Relaxed structures from a DFT study of the aqueous cleavage of the B-N bond of B(NH2)2-NHB(NH2)2 (a cluster model of boron nitride) by acid hydrolysis with H3O⁺; 3 further explicit waters

They can include metastable forms and fragments. Learned potentials proposed many of the starting structures.

The reactants' complex (2 B, 18 H, 5 N and 4 O atoms, charge +1, singlet), relaxed in B3LYP-D4 in a continuum of water:
29
pbc="F F F"
N 0.04 0.444 2.743
B -0.538 0.865 1.5
N -0.147 2.133 0.933
N -1.434 -0.045 0.808
B -1.848 -0.222 -0.537
N -1.198 0.603 -1.661
N -2.78 -1.18 -0.957
O 1.191 -0.675 -2.252
O 2.236 1.344 -0.59
O 1.257 -2.478 -0.236
O 2.449 -0.631 1.405
H 0.429 1.124 3.391
H -0.299 -0.389 3.216
H -0.812 2.652 0.365
H 0.363 2.774 1.538
H -1.801 -0.772 1.421
H -1.803 0.679 -2.487
H -0.931 1.554 -1.392
H -3.249 -1.806 -0.309
H -3.048 -1.316 -1.926
H -0.31 0.124 -1.972
H 1.417 -1.042 -3.12
H 1.226 -1.428 -1.603
H 1.403 1.662 -0.17
H 1.938 0.718 -1.283
H 1.68 -1.865 0.421
H 0.345 -2.586 0.076
H 1.701 -0.316 1.961
H 2.523 0.073 0.718

The products' complex (2 B, 18 H, 5 N and 4 O atoms, charge +1, singlet), relaxed in B3LYP-D4 in a continuum of water:
29
pbc="F F F"
N 1.261 -0.046 1.573
B 1.693 0.533 0.377
N 1.399 -0.227 -0.917
N 2.302 1.809 0.25
B -2.062 0.324 -0.378
N -2.738 -0.878 0.039
N -1.374 0.374 -1.645
O 1.248 -3.039 -0.541
O -2 1.371 0.512
O -0.689 -2.434 1.284
O -0.215 3.295 -0.263
H 0.71 -0.902 1.614
H 1.376 0.417 2.469
H 2.008 0.048 -1.694
H 0.406 -0.036 -1.223
H 2.811 2.065 -0.593
H -3.39 -0.808 0.817
H -3.075 -1.525 -0.67
H -1.182 1.286 -2.055
H -1.617 -0.307 -2.361
H 0.544 -2.929 0.146
H 1.465 -1.265 -0.801
H 1.994 -3.448 -0.078
H 2.646 2.297 1.073
H -1.399 2.102 0.23
H -1.418 -1.914 0.854
H -1.131 -3.141 1.777
H 0.656 2.876 -0.075
H -0.23 4.098 0.28

An intermediate (2 B, 18 H, 5 N and 4 O atoms, charge +1, singlet), relaxed in B3LYP-D4 in a continuum of water:
29
pbc="F F F"
N 1.94 -1.953 0.677
B 1.316 -0.753 1.135
N 2.149 0.294 1.724
N -0.086 -0.509 0.959
B -1.036 -1.245 0.074
N -0.691 -1.014 -1.486
N -2.499 -0.607 0.262
O -2.288 2.207 -0.33
O -0.002 1.8 -1.781
O 2.411 1.923 -0.545
O -1.088 -2.68 0.225
H 1.419 -2.724 0.274
H 2.92 -2.156 0.838
H 3.059 0.024 2.094
H 1.693 0.945 2.362
H 2.373 1.368 0.287
H 0.184 -1.499 -1.708
H -1.402 -1.381 -2.129
H -2.819 -0.753 1.225
H -2.514 0.42 0.082
H -2.096 2.741 0.455
H -1.434 2.157 -0.825
H -3.196 -1.046 -0.35
H 0.08 2.265 -2.627
H -0.535 -0.012 -1.703
H 2.662 2.81 -0.246
H 0.883 1.887 -1.336
H -0.383 0.423 1.238
H -1.019 -2.93 1.156

An intermediate (2 B, 18 H, 5 N and 4 O atoms, charge +1, singlet), relaxed in B3LYP-D4 in a continuum of water:
29
pbc="F F F"
N -1.297 -1.9 0.159
B 0.027 -1.503 0.597
N 0.415 -1.779 1.968
N 0.89 -0.734 -0.244
B 0.508 0.056 -1.451
N 1.851 0.739 -2.053
N -0.298 -0.667 -2.469
O -0.201 0.806 2.997
O -0.317 1.355 -1.082
O 0.585 2.533 1.045
O -2.607 0.561 -0.079
H -1.443 -1.963 -0.847
H -1.774 -2.644 0.663
H -0.057 -2.526 2.474
H 1.403 -1.748 2.208
H 1.741 -0.424 0.222
H 2.498 0.014 -2.384
H 1.638 1.339 -2.857
H -0.53 -0.132 -3.305
H 0.1 -1.559 -2.758
H 2.366 1.313 -1.374
H -0.052 -0.127 2.686
H -1.157 0.874 3.143
H -1.244 1.097 -0.763
H 0.087 1.846 -0.286
H 1.552 2.594 1.09
H 0.325 1.91 1.775
H -2.755 1.012 0.766
H -2.255 -0.342 0.159

An intermediate (2 B, 18 H, 5 N and 4 O atoms, charge +1, singlet), relaxed in B3LYP-D4 in a continuum of water:
29
pbc="F F F"
N 2.049 -0.212 -0.556
B 1.785 -0.455 0.94
N 2.881 -0.264 1.81
N 0.48 -0.819 1.302
B -0.768 -1.045 0.454
N -1.373 -2.508 0.945
N -1.83 0.027 0.701
O -1.093 2.251 -0.557
O 1.579 2.553 -0.916
O -1.537 0.692 -2.76
O -0.468 -1.228 -0.959
H 1.283 -0.673 -1.085
H 1.985 0.813 -0.767
H 3.805 0.009 1.492
H 2.811 -0.385 2.815
H -2.484 0.633 -2.957
H -1.579 -2.535 1.949
H -2.242 -2.738 0.452
H -2.745 -0.212 0.313
H -1.976 0.207 1.696
H -1.384 1.425 -0.002
H 0.596 2.508 -0.786
H -1.648 2.991 -0.268
H 2.961 -0.549 -0.879
H -0.707 -3.264 0.753
H -1.461 1.393 -2.069
H 1.699 2.885 -1.819
H 0.326 -0.894 2.307
H -0.944 -0.608 -1.547

An intermediate (2 B, 18 H, 5 N and 4 O atoms, charge +1, singlet), relaxed in B3LYP-D4 in a continuum of water:
29
pbc="F F F"
N -0.302 -1.894 2.886
B -0.137 -2.301 1.552
N -0.928 -3.249 0.882
N 0.965 -1.609 0.74
B 0.62 -0.271 -0.071
N -0.524 -0.63 -1.116
N 0.021 0.791 0.919
O 1.872 2.747 -1.521
O 1.809 0.15 -0.698
O -0.459 2.998 -0.463
O -1.572 1.675 -2.369
H 0.298 -1.215 3.343
H -1.013 -2.288 3.495
H -1.686 -3.747 1.338
H -0.745 -3.562 -0.066
H 1.363 -2.268 0.059
H -1.364 -1.048 -0.698
H -0.848 0.215 -1.648
H 0.694 1.009 1.662
H -0.841 0.489 1.385
H 1.778 2.865 -2.478
H -0.202 1.732 0.411
H 1.808 1.075 -1.049
H -0.174 -1.302 -1.809
H 1.751 -1.367 1.356
H 0.957 2.967 -1.127
H -0.809 3.808 -0.067
H -1.139 1.938 -3.195
H -1.189 2.292 -1.652

An intermediate (2 B, 18 H, 5 N and 4 O atoms, charge +1, singlet), relaxed in B3LYP-D4 in a continuum of water:
29
pbc="F F F"
N 2.441 0.299 0.718
B 1.929 -0.82 0.035
N 2.539 -2.09 0.005
N 0.595 -0.66 -0.681
B -0.768 -0.884 0.17
N -0.715 -2.439 0.619
N -0.769 0.048 1.358
O 0.659 2.08 -1.775
O -1.913 -0.788 -0.676
O -0.778 2.6 0.48
O -2.934 1.817 -1.018
H 1.982 1.203 0.726
H 3.314 0.274 1.235
H 3.425 -2.284 0.461
H 2.18 -2.868 -0.539
H 0.55 -1.295 -1.486
H -0.686 -3.081 -0.182
H 0.084 -2.668 1.221
H 0.016 -0.079 1.999
H -1.622 -0.054 1.91
H 0.043 2.201 -2.513
H -0.744 1.665 0.889
H -2.232 0.131 -0.804
H -1.564 -2.666 1.149
H 0.537 0.293 -1.091
H 0.174 2.416 -0.984
H -0.685 3.236 1.204
H -2.831 2.139 -1.926
H -2.227 2.274 -0.503
